HSE06 gives a neutral O interstitial defect (O(i)) in ordered W0.75Mo0.25 [#123] (32-atom supercell, referenced to the pure elements) (remark: doubtful: it includes the strain energy of another functional's geometry) an E_f of 0.79 eV.
MACE-MPA-0 (machine-learned potential) gives a neutral Ta-on-Mo antisite (Ta(Mo)) (next to 6 Se) in ordered TaMoSe2.5Te1.5 [#156] (36-atom supercell, referenced to the pure elements) (remark: doubtful: it includes the strain energy of another functional's geometry) an E_f of -0.49 eV.
HSE06+D3(BJ) predicts that a neutral O-site vacancy (V(O)) in TaOCl2Br [#12] (30-atom supercell, referenced to the pure elements) (remark: doubtful: it includes the strain energy of another functional's geometry) has an E_f of 6.26 eV.
HSE06 gives a neutral Ag-site vacancy (V(Ag)) (site 3 of 3) in Sc6Ag5Bi [#71] (24-atom supercell, referenced to the pure elements) (remark: doubtful: it includes the strain energy of another functional's geometry) an E_f of 1.32 eV.